First-principles data

Compound, Symmetry, Method, Mixing enthalpy with respect to Cmcm MgSiO3 and Cmcm MgGeO3 [meV/atom]
Mg2SiGeO6, C2/m, RPA@r2SCAN, 9.270